First-principles data

DFT (PBEsol) run on In5Au2Sr (#12) finished: average Au-site bond length (7 nearest neighbors) = 2.875 Å